DFT results

When InGeP in P3m1 is calculated with PET-OMAD-S (machine-learned potential), the volume is 20.8 Å³/atom.
We ran DFT-PBEsol on Al2Te3 in I41md and found that its elastic Debye temperature is 160.2 K.